First-principles data

* BaY₂F₈ (C2/m): r2SCAN shifted to the HSE06 gap n at 589 nm along the indicatrix axis 35° from the crystallographic c axis 1.54, refractive index at 589 nm in a direction 25° from the a axis 1.55, nb(589 nm) 1.56; vs observed: refractive index = 1.51 (monoclinic, at 1000 nm, average over directions)
* K₂AgBr₄ (P4/mmm): r2SCAN+rVV10 shifted to the HSE06 gap refractive index at 589 nm (E ⊥ c) 1.98, refractive index for 589 nm light polarised parallel to the c-axis 1.67